{"compound": "Cd3In2GaP3Se3", "space_group": "Cm", "system": "+0.8% biaxial strain in the (010) plane", "method": "PET-OMat-S (machine-learned potential)", "remark": "without LO-TO splitting", "top zone-centre optical mode [cm-1]": 320}
{"compound": "InO₂Ti₄Zn", "space_group": "#187", "system": "biaxially strained by +1.2% in the (101̄0) plane", "method": "PET-OMAD-S (machine-learned potential)", "remark": "without LO-TO splitting", "top zone-centre optical mode [cm-1]": 504}
{"compound": "H₂K₂Te", "space_group": "#15", "method": "DFT-LDA", "remark": "without LO-TO splitting", "top zone-centre optical mode [cm-1]": 4095}
{"compound": "NaLiIn2Te4", "space_group": "I-4", "system": "+1.5% shear strain between [001] and [100]", "method": "r2SCAN meta-GGA", "remark": "without LO-TO splitting", "top zone-centre optical mode [cm-1]": 264}
{"compound": "Pb₄S₂SeTe", "space_group": "#8", "method": "DFT (PBEsol)", "remark": "without LO-TO splitting", "top zone-centre optical mode [cm-1]": 195}
{"compound": "CrF₆Zn", "space_group": "#148", "system": "uniaxial [0001] strain of +2.4%", "method": "HSE06 hybrid DFT", "remark": "without LO-TO splitting", "top zone-centre optical mode [cm-1]": 664}
{"compound": "Ca₂LaSe₆Ta", "space_group": "#148", "method": "DFT (PBEsol)", "remark": "without LO-TO splitting", "top zone-centre optical mode [cm-1]": 236}
{"compound": "AlGaS₂Se", "space_group": "#8", "system": "+1% biaxial strain in (100), no Poisson relaxation", "method": "SG4", "remark": "without LO-TO splitting", "top zone-centre optical mode [cm-1]": 486}
{"compound": "As₃Ca₄Cu₄Sb", "space_group": "#107", "system": "pressure: 20 GPa", "method": "DFT (PBEsol)", "remark": "without LO-TO splitting", "top zone-centre optical mode [cm-1]": 316}
{"compound": "H₅KNa₂Zn", "space_group": "#71", "system": "-1.5% biaxial strain in (001), no Poisson relaxation", "method": "r2SCAN meta-GGA", "remark": "without LO-TO splitting", "top zone-centre optical mode [cm-1]": 1351}
{"compound": "MgNbPt2", "space_group": "P4/mmm", "method": "DFT (PBEsol)", "remark": "without LO-TO splitting", "top zone-centre optical mode [cm-1]": 300}
{"compound": "In3AlPAs3", "space_group": "R3m", "method": "DFT (PBEsol)", "remark": "without LO-TO splitting", "top zone-centre optical mode [cm-1]": 355}
{"compound": "B₂MoRe", "space_group": "#38", "system": "cell parameters taken from ReCrB₂", "method": "r2SCAN meta-GGA", "remark": "without LO-TO splitting", "top zone-centre optical mode [cm-1]": 822}
{"compound": "LuPPt", "space_group": "#187", "system": "cell parameters taken from YPtP", "method": "DFT (PBEsol)", "remark": "without LO-TO splitting", "top zone-centre optical mode [cm-1]": 319}
{"compound": "ε1-Cu3Ge", "space_group": "Pmmn", "system": "+1.5% biaxial strain in the (001) plane", "method": "DFT (PBEsol)", "remark": "without LO-TO splitting", "top zone-centre optical mode [cm-1]": 230}
{"compound": "half-Heusler CoSnTa", "space_group": "#216", "method": "HSE06 hybrid DFT", "remark": "without LO-TO splitting", "top zone-centre optical mode [cm-1]": 267}
{"compound": "Cu₂GdMg", "space_group": "#225", "method": "r2SCAN meta-GGA", "remark": "without LO-TO splitting", "top zone-centre optical mode [cm-1]": 224}
{"compound": "CdK₂S₄Sn", "space_group": "#5", "system": "+1.6% strain along [010], no Poisson relaxation", "method": "DFT (PBEsol)", "remark": "without LO-TO splitting", "top zone-centre optical mode [cm-1]": 343}
{"compound": "Cs2ThBr5I", "space_group": "I4mm", "system": "+1.6% uniaxial strain along [100]", "method": "DFT (PBEsol)", "remark": "without LO-TO splitting", "top zone-centre optical mode [cm-1]": 189}
{"compound": "NiAg5", "space_group": "Cmmm", "system": "+0.75% biaxial strain in the (001) plane", "method": "DFT (PBEsol)", "remark": "without LO-TO splitting", "top zone-centre optical mode [cm-1]": 195}
{"compound": "CsAgPo", "space_group": "P4/nmm", "system": "+3% biaxial strain in the (001) plane", "method": "HSE06 hybrid DFT", "remark": "without LO-TO splitting", "top zone-centre optical mode [cm-1]": 81}
{"compound": "WNbMoAl", "space_group": "P4mm", "method": "MACE-MPA-0 (machine-learned potential)", "remark": "without LO-TO splitting", "top zone-centre optical mode [cm-1]": 295}
{"compound": "AgNi₃", "space_group": "#221", "system": "cell parameters taken from Ni₃In", "method": "HSE06 hybrid DFT", "remark": "without LO-TO splitting", "top zone-centre optical mode [cm-1]": 244}
{"compound": "AlNiTa", "space_group": "#74", "system": "cell parameters taken from TaAgAl", "method": "PET-OMat-S (machine-learned potential)", "remark": "without LO-TO splitting", "top zone-centre optical mode [cm-1]": 412}
{"compound": "GeTiY", "space_group": "#129", "system": "cell parameters taken from YZrGe", "method": "HSE06 hybrid DFT", "remark": "without LO-TO splitting", "top zone-centre optical mode [cm-1]": 240}
{"compound": "Au₂CaPt", "space_group": "#123", "method": "optPBE-vdW", "remark": "without LO-TO splitting", "top zone-centre optical mode [cm-1]": 231}
{"compound": "CuMn₂MoO₆", "space_group": "#146", "method": "r2SCAN meta-GGA", "remark": "doubtful; without LO-TO splitting", "top zone-centre optical mode [cm-1]": 659}
{"compound": "CeSnO4", "space_group": "P4/mmm", "system": "-3% biaxial strain in the (001) plane", "method": "rVV10+U+SOC", "remark": "without LO-TO splitting", "top zone-centre optical mode [cm-1]": 601}
{"compound": "Fe₄PdZr", "space_group": "#216", "method": "MACE-MPA-0 (machine-learned potential)", "remark": "without LO-TO splitting", "top zone-centre optical mode [cm-1]": 243}
{"compound": "Hg₂Se₂SnTe₂", "space_group": "#3", "system": "pressure: 6 GPa", "method": "DFT (PBEsol)", "remark": "without LO-TO splitting", "top zone-centre optical mode [cm-1]": 218}
{"compound": "BaFLaS₂", "space_group": "#129", "system": "biaxially strained by -1% in the (100) plane", "method": "PET-OMat-S (machine-learned potential)", "remark": "without LO-TO splitting", "top zone-centre optical mode [cm-1]": 358}
{"compound": "AlGa₂PSb₂", "space_group": "#156", "system": "biaxially strained by +2% in the (101̄0) plane", "method": "r2SCAN meta-GGA", "remark": "without LO-TO splitting", "top zone-centre optical mode [cm-1]": 337}